{"formula": "Cr2VO6", "sg": "Pna2_1", "xc": "r2SCAN+U+rVV10", "ΔEf [eV per atom]": -2.25}
{"formula": "Os3Al4Si", "sg": "P4/mmm", "xc": "r2SCAN", "ΔEf [eV per atom]": -0.51}
{"formula": "lutetium tantalate", "sg": "I4_1/a", "xc": "r2SCAN+rVV10", "ΔEf [eV per atom]": -3.57}
{"formula": "NdNiGa", "sg": "Pnma", "case": "no spin", "xc": "PBE", "ΔEf [eV per atom]": -0.56}
{"formula": "CeRe2Si", "sg": "Cmcm", "xc": "PBE", "ΔEf [eV per atom]": -0.15}
{"formula": "Cs2CaSnTe4", "sg": "I-42m", "xc": "r2SCAN+rVV10", "ΔEf [eV per atom]": -1.11}
{"formula": "wurtzite aluminum phosphide", "sg": "P6_3mc", "xc": "HSE06", "ΔEf [eV per atom]": -0.73, "experiment": "AlP (F-43m): formation enthalpy -166.5 kJ/mol (single crystal, 298 K)"}
{"formula": "TaPb7S2", "sg": "P-3m1", "xc": "r2SCAN+rVV10", "ΔEf [eV per atom]": -0.39}
{"formula": "PaO2Cl", "sg": "P-3m1", "xc": "r2SCAN+rVV10", "ΔEf [eV per atom]": -3.37}
{"formula": "NaFe5O8", "sg": "Pmna", "xc": "r2SCAN+U", "ΔEf [eV per atom]": -1.72}
{"formula": "LuCu6O8Cl", "sg": "Fm-3m", "xc": "r2SCAN", "ΔEf [eV per atom]": -1.29}
{"formula": "Sc2Pb", "sg": "P4/nmm", "xc": "BEEF-vdW", "ΔEf [eV per atom]": -0.33}
{"formula": "Ba4Al10Sn13", "sg": "I-43m", "xc": "r2SCAN+rVV10", "ΔEf [eV per atom]": -0.29}
{"formula": "B4AsP3", "sg": "P-43m", "xc": "r2SCAN", "ΔEf [eV per atom]": -0.38}
{"formula": "ThCo2Ni3", "sg": "Cmmm", "xc": "r2SCAN", "ΔEf [eV per atom]": -0.24}
{"formula": "CsRbCl2", "sg": "R-3m", "xc": "r2SCAN+rVV10", "ΔEf [eV per atom]": -2.29}
{"formula": "VO(PO4)", "sg": "P4/n", "xc": "r2SCAN+rVV10", "ΔEf [eV per atom]": -2.48, "experiment": "VO(PO4) (phase not stated): formation enthalpy -1658.5 kJ/mol (298 K)"}
{"formula": "ZrIr3B", "sg": "Pm-3m", "xc": "PBE", "ΔEf [eV per atom]": -0.57}
{"formula": "Zr2Ir7Ge", "sg": "I4/mmm", "xc": "PBE", "ΔEf [eV per atom]": -0.60}
{"formula": "YFe4Sb2", "sg": "P42/mnm", "xc": "r2SCAN", "ΔEf [eV per atom]": -0.19}
{"formula": "Li3Mn4Co5Ge4", "sg": "P-43m", "xc": "PBE", "ΔEf [eV per atom]": -0.18}
{"formula": "RaHfF6", "sg": "Fm-3m", "xc": "PBE0", "ΔEf [eV per atom]": -4.01}
{"formula": "Li8Al", "sg": "I4/mmm", "xc": "PBE", "ΔEf [eV per atom]": -0.04}
{"formula": "CsK2Ag3Bi2", "sg": "R-3m", "xc": "PBE", "ΔEf [eV per atom]": -0.30}
{"formula": "strontium hexafluorosilicate", "sg": "Fm-3m", "xc": "r2SCAN", "ΔEf [eV per atom]": -3.77}
{"formula": "MnV4O5", "sg": "R-3m", "xc": "r2SCAN+U", "ΔEf [eV per atom]": -2.07}
{"formula": "LiAg2Sb", "sg": "Fm-3m", "xc": "PBE", "ΔEf [eV per atom]": -0.21}
{"formula": "MnCr2Se4", "sg": "C2/m", "xc": "r2SCAN+rVV10", "ΔEf [eV per atom]": -0.88}
{"formula": "RhVCl6", "sg": "Fdd2", "xc": "PBE", "ΔEf [eV per atom]": -0.97}
{"formula": "IrTe6I3", "sg": "R-3c", "xc": "r2SCAN+D4", "ΔEf [eV per atom]": -0.21}
{"formula": "NaNbV2O8", "sg": "P2_1", "xc": "r2SCAN+rVV10", "ΔEf [eV per atom]": -2.62}
{"formula": "Cr4O5(OH)3", "sg": "Pm", "xc": "PBE+U", "ΔEf [eV per atom]": -1.95}